Calculated properties

formula, space group, system, method, remark, ionization energy [eV]
Ba2TiMnSb4(100) surface, "I-4m2, No. 119", 4.4 Å thick film, DFT-PBE, doubtful, 4.08
GaAl2NAs2(100) surface, "Imm2, No. 44", 3.8 Å thick film, DFT-PBE, -, 5.65
GeSi2N4(010) surface, "P2_1/m, No. 11", 4.4 Å thick film, DFT (LDA), -, 6.11
ordered Bi2S1.5Te1.5, "C2/m, No. 12", "atomically thin sheet, 2 layers thick", r2SCAN+rVV10, -, 5.28
Sb3GaSe2Te4, "Cm, No. 8", "atomically thin sheet, 2 layers thick", DFT-PBEsol, doubtful, 4.63
WSiO4(110) surface, "I4_1md, No. 109", 6.5 Å thick film, DFT-PBEsol, -, 4.75
ilmenite NaNbO3(10-11) surface, -, 17.9 Å thick film, DFT-PBE, -, 6.51
In5N2P3(11-20) surface, "R3m, No. 160", 3.9 Å thick film, DFT-r2SCAN, -, 5.61